DFT results

HSE06 hybrid DFT gives Mg4IrCu (I422) (at 5 GPa) a DOS within ~0.2 eV of EF of 0.137 states/eV per atom.

DFT-LDA gives BaLaZn2Si2 (P-3m1) ((0001) in-plane biaxial strain of +1%) a DOS within ~0.2 eV of EF of 0.616 states/eV per atom.

DFT-LDA predicts that ZrCoPtZn (F-43m) has a DOS within ~0.2 eV of EF of 0.669 states/eV per atom, a mean Fermi speed of 3.504 10⁵ m/s, a spin polarization P close to the Fermi level of -3.98 % and a max. atomic spin moment ms of 0.717 μB.

DFT (PBEsol) predicts that ordered Sc2P0.5As0.5Bi (P2/m) (pressure: 0.5 GPa) has a DOS within ~0.2 eV of EF of 0.386 states/eV per atom.

r2SCAN+SOC predicts that TaNi (P4/mmm) (in the TaPt lattice) has a DOS within ~0.2 eV of EF of 0.908 states/eV per atom, a max. atomic spin moment ms of 0.278 μB and a highest atom-resolved orbital moment mL in absolute value of 0.026 μB.

HSE12s gives Hf3TiPd2 (P4mm) a DOS within ~0.2 eV of EF of 0.574 states/eV per atom, a G_VRH of 50.51 GPa, an E_VRH of 135.4 GPa, a single-crystal elastic constant C11 of 236.2 GPa, a single-crystal elastic constant C12 of 75.03 GPa and a single-crystal elastic constant C13 of 127.3 GPa.

LAK predicts that AuSn2Sb (R-3m) (ε_biax = +3% in the (0001) plane, all other strains zero) has a DOS within ~0.2 eV of EF of 0.407 states/eV per atom, a mean Fermi speed of 9.677 10⁵ m/s, a total energy per atom referenced to zero strain of 12.55 meV atom⁻¹ and an average of the two in-plane principal stresses (tension taken as positive) of 2.170 GPa.

r2SCAN+D3(BJ)-ATM predicts that YSn (Cmcm) has a DOS within ~0.2 eV of EF of 0.497 states/eV per atom and a mean Fermi speed of 5.083 10⁵ m/s.

HSE06 hybrid DFT predicts that Ru3Zn2Si (Cmmm) has a DOS within ~0.2 eV of EF of 0.607 states/eV per atom, a G_VRH of 101.5 GPa, an E_VRH of 263.7 GPa, a νH of 0.299, a longitudinal sound velocity vl (polycrystalline) of 6.000 km s⁻¹ and a transverse acoustic velocity vT in polycrystalline form of 3.214 km s⁻¹.

HSE06 hybrid DFT predicts that Hf2Sn (I4/mcm) (in the Hf2Ge lattice) has a DOS within ~0.2 eV of EF of 0.272 states/eV per atom.

HSE06 hybrid DFT predicts that W2TaMo3 (Cmm2) (in the Ti2TaMo3 lattice) has a DOS within ~0.2 eV of EF of 0.359 states/eV per atom.

HSE06 hybrid DFT gives ZrTa3Nb4 (P4/mmm) a DOS within ~0.2 eV of EF of 1.282 states/eV per atom.

HSE06 hybrid DFT predicts that W3Pd (Pm-3n) has a DOS within ~0.2 eV of EF of 0.748 states/eV per atom.

HSE06 hybrid DFT gives ZrTiAg (I4mm) ([100] axis strained uniaxially by +1%) a DOS within ~0.2 eV of EF of 0.359 states/eV per atom, a mean Fermi speed of 5.052 10⁵ m/s, a total energy per atom referenced to zero strain of 0.663 meV atom⁻¹ and a stress along the uniaxial loading direction (positive for tension) of 1.175 GPa.

r2SCAN meta-GGA predicts that VNb3 (Fm-3m) has a DOS within ~0.2 eV of EF of 1.503 states/eV per atom, a mean Fermi speed of 4.612 10⁵ m/s, a Drude plasma energy ħω_p averaged over directions of 7.982 eV and an orientationally averaged ρλ figure of merit of 4.332 10⁻¹⁶ Ω m².

HSE06 hybrid DFT gives ScRhZn2 (I4/mmm) a DOS within ~0.2 eV of EF of 0.247 states/eV per atom and a mean Fermi speed of 8.672 10⁵ m/s.

DFT (PBEsol) predicts that Os3Al (Fm-3m) has a DOS within ~0.2 eV of EF of 1.050 states/eV per atom and a mean Fermi speed of 2.587 10⁵ m/s.

WC gives WGe (P4/nmm) a DOS within ~0.2 eV of EF of 0.199 states/eV per atom and a mean Fermi speed of 4.449 10⁵ m/s.

r2SCAN meta-GGA gives MgPd2Ag (P4/mmm) (in the MgPd2Zn lattice) a DOS within ~0.2 eV of EF of 0.226 states/eV per atom, a mean Fermi speed of 10.80 10⁵ m/s, a Drude plasma energy ħω_p averaged over directions of 6.900 eV, an unscreened plasma energy in the basal plane of 6.765 eV, an intraband plasma energy for polarisation parallel to the c axis of 7.164 eV and an orientationally averaged ρλ figure of merit of 11.43 10⁻¹⁶ Ω m².

vdW-DF3-opt2 gives SrMg2PtCd (I4mm) a DOS within ~0.2 eV of EF of 0.507 states/eV per atom.

DFT (PBEsol) predicts that MgSn2Bi2 (Cmc21) (on the lattice of MgSn2Sb2) has a DOS within ~0.2 eV of EF of 0.381 states/eV per atom.

optB86b-vdW predicts that Ru2RhCo (P2/m) (in the Ru2RhPt lattice) has a DOS within ~0.2 eV of EF of 1.454 states/eV per atom, a mean Fermi speed of 3.746 10⁵ m/s, a spin polarization P close to the Fermi level of 1.31 % and a max. atomic spin moment ms of 0.968 μB.

r2SCAN meta-GGA gives Mg2Pd (I4/mcm) (remark: doubtful) a DOS within ~0.2 eV of EF of 0.237 states/eV per atom.

HSE06 hybrid DFT predicts that TiZn3 (P6_3/mmc) (in the ZrZn3 lattice) has a DOS within ~0.2 eV of EF of 0.459 states/eV per atom.